When manganese incorporated on the magnesium sublattice in MgO in No. 225 (charge +1, spin 2, about D4h symmetry, nucleus: Mg with 6 O at 2.07 to 2.12 Å, 2.99 Å from the atom with the most spin, mean of 4 alike) is calculated with HSE06 (remark: the isotropic part lacks core polarization), the ²⁵Mg principal hyperfine coupling constant of smallest magnitude is -0.13 MHz, the ²⁵Mg principal hyperfine coupling constant of intermediate magnitude is -0.14 MHz and the largest-magnitude principal value of the ²⁵Mg hyperfine tensor is -0.68 MHz.